{"compound": "Zr2TiSSe5", "space_group": "Cm, no. 8", "method": "r2SCAN+D3(BJ)", "unit-cell parameter a [Å]": 13.76, "lattice constant b [Å]": 3.691, "cell parameter along the c axis [Å]": 8.790, "ρ_calc [g/cm^3]": 5.082, "average nearest-neighbor distance [Å]": 2.576, "lattice angle β of the conventional cell [deg]": 105.8}